Computed values

When Hf3OZr (space group P-1, triclinic) is calculated with DFT (r2SCAN), the formation enthalpy is -1.18 eV/atom. When I3La4Sn2 (space group P-3m1, trigonal) is calculated with vdW-DF-cx, the calculated density is 5.87 g/cc, the energy relative to competing phases is 22 meV per atom and the N(EF) is 0.34 per eV per atom. We ran hybrid DFT (HSE06) on Mn3Ni2O8 (space group C2/m, monoclinic) and found that its calculated electronic band gap is 3.00 eV. We ran DFT (r2SCAN) on CdCu2Se2SiTe2 (space group Fmm2, orthorhombic) (temperature: 600, carriers: electrons, doping: 19) and found that its n-type power factor anisotropy at 600 K (AMSET, best-axis peak over worst-axis value at the same doping) is 1.7, its peak dimensionless figure of merit for electron carriers at 600 K with an assumed phonon thermal conductivity κph is 0.50, its CBM deformation potential E_def is 4.6 eV, its ε_inf specified in the AMSET settings is 9.8, its static dielectric constant εs (AMSET input) is 12.3 and its effective polar optical phonon energy is 20 meV.